Simulation summary

GGA-PBE gives TaV3O8 (space group C2/m) a mean nearest-neighbour (NN) distance of vanadium for a coordination number of 6 of 1.965 angstrom.